| crystal | space group | case | functional | theoretical band gap [eV] |
|---|---|---|---|---|
| AlCl6Cs2Tl | Fm-3m | cell parameters taken from Cs2TlRhCl6 | revM06 | 6.32 |